Computed values

SevenNet-l3i5 (machine-learned potential) run on CaCrRh2 in P4/mmm finished: volume = 17 Å³ per atom
HSE06+D3(BJ) run on Nb2ZrSe6 in C2/m finished: volume = 22 Å³ per atom
GGA-PBEsol run on PtCu2 in C2/m, P = 16 GPa finished: volume = 12 Å³ per atom
SevenNet-l3i5 (machine-learned potential) run on InGaNSb in P3m1 finished: volume = 23 Å³ per atom
PET-OMat-S (machine-learned potential) run on Co3Ga2Al2 in R-3m finished: volume = 13 Å³ per atom
MACE-MPA-0 (machine-learned potential) run on Ru2NiAl3 in P4/mmm, +1.6% [001] uniaxial strain finished: volume = 13 Å³ per atom
rev-vdW-DF2 run on In3B3N4P2 in Amm2, P = 15 GPa finished: volume = 12 Å³ per atom
r²SCAN+D3(BJ) run on CS2 in P6_3/mmc finished: volume = 14 Å³ per atom